Simulation summary

| Compound | Symmetry | Case | Theory | Remark | Result |
|---|---|---|---|---|---|
| Sr$_{2}$BiF$_{2}$ | I4/mmm | (101)-oriented surface, 7.8 Å thick film | SOGGA | doubtful: it includes the strain energy of another functional's geometry | surface energy 0.63 J/m^2 |
| AgAlSeSO$_{8}$ | Cm | - | mBJ | - | electron effective mass 0.82 mₑ |
| ZrTi$_{2}$Sn$_{2}$Se$_{10}$ | - | two-dimensional structure | N12 | - | calculated largest energy gap near the Fermi level 0.214 eV; calculated gap between the highest occupied and lowest unoccupied levels 0.214 eV |
| Mg$_{14}$InBi | P-6m2 | $\mathrm{Ca_{Mg}}$ defect (next to 1 Bi, 1 In and 10 Mg), 1/42 substitution | GAM | - | substitution energy -0.12 eV |
| Cd$_{8}$S$_{5}$Te$_{3}$ | Cm | $\mathrm{N_{S}}$ defect (site 5 of 5), 1/10 substitution | r2SCAN+rVV10 | - | substitution energy 3.70 eV |
| CaPtGa2 | Cmcm | (001) surface, 10.4 Å film | BEEF-vdW | - | density of states within about 0.2 eV of the Fermi energy 0.449 states/eV per atom |
| Cd5ZnS2Te4 | P1 | I substituting for Te (site 3 of 4), 1 in 8 | r2SCAN | - | substitution energy 0.87 eV |
| CdZn$_{4}$O$_{5}$ | I-4m2 | $\mathrm{Hg_{Zn}}$ defect (site 1 of 2), 1/20 substitution | HLE16 | - | calculated largest energy gap near the Fermi level 2.145 eV; calculated gap between the highest occupied and lowest unoccupied levels 2.145 eV |
| HfTi$_{3}$C$_{2}$N$_{2}$ | R3m | (11-20)-oriented surface, 6.1 Å thick film | r2SCAN | - | calculated band gap E$_{g}$ 0.00 eV |
| BaPd$_{2}$GeAs | I4/mmm | (100)-oriented surface, 8.8 Å thick film | v2-sregTM | - | calculated band gap E$_{g}$ 0.00 eV |
| TiGeO$_{4}$ | - | film, in (100) orientation,, film thickness ~9 Å, plane indexed on the ordered lattice, Sn replacing the outermost Ti atoms | r2SCAN | - | electron affinity (EA) 4.59 eV |
| Ag$_{6}$Mo$_{2}$O$_{7}$F$_{3}$Cl | P3m1 | $\mathrm{H_{O}}$ defect (site 2 of 3), 1/14 substitution | r2SCAN | - | substitution energy 3.30 eV |
| Hf$_{6}$RuIn$_{2}$ | P-62m | neutral $\mathrm{Ru_{Hf}}$ defect (14-fold site), 27-atom host supercell, chemical potentials taken from the elemental phases | PET-MAD-S 1.6 (machine-learned potential) | - | formation energy 0.94 eV |
| Ir2BiO6 | P-31m | - | SevenNet-0 (machine-learned potential) | not the ground state | C$_{44}$ 46.56 GPa; VRH Poisson's ratio 0.348; longitudinal sound speed in the polycrystalline material 4.032 km/s; polycrystalline transverse sound velocity 1.947 km/s; θ$_{D}$ from elastic constants 277.5 K |
| Cu3Sn | P63/mmc | (11-20) surface, 13.7 Å film | PBEsol | - | density of states within about 0.2 eV of the Fermi energy 0.338 states/eV per atom |
| Ti$_{6}$WIr$_{5}$ | Cmmm | (010)-oriented surface, 6.4 Å thick film | r2SCAN+D3(BJ)-ATM+SOC | - | workfunction 4.53 eV |
| Sc$_{2}$MoO$_{6}$ | P4$_{2}$/mnm | neutral $\mathrm{V_{Mo}}$ defect, 36-atom host supercell, chemical potentials taken from the elemental phases | SOGGA | doubtful: it includes the strain energy of another functional's geometry | formation energy 13.17 eV |
| Nb$_{2}$Mn$_{3}$Pt | R-3m | neutral $\mathrm{Mn_{Pt}}$ defect, 24-atom host supercell, chemical potentials taken from the elemental phases | PBEsol | - | formation energy 0.90 eV |
| NbMo$_{4}$ | I4/m | (101)-oriented surface, 8.6 Å thick film | HSE06 | - | workfunction 3.74 eV |
| TiNbWAl | F-43m | (110)-oriented surface, 11.2 Å thick film | r2SCAN | - | mean distance to the closest neighbouring atom 2.713 angstrom; film thickness t from the outermost nuclear positions 9.126 angstrom; minimum interatomic distance 2.625 angstrom |
| WSeTe | C2/m | two-dimensional structure, 4L | r2SCAN+D3(BJ) | - | workfunction 4.70 eV |
| Zr$_{5}$Te$_{4}$ | I4/m | $\mathrm{N_{Te}}$ defect, 1/12 substitution | HSE06 | - | density of states within about 0.4 eV of the Fermi energy 0.486 states/eV per atom |
| Hf$_{2}$SnSSe$_{5}$ | Cm | - | HISS | - | calculated band gap E$_{g}$ 1.10 eV |
| RbCuH$_{2}$ | Fd-3m | - | r2SCAN | - | bulk modulus B 41 GPa |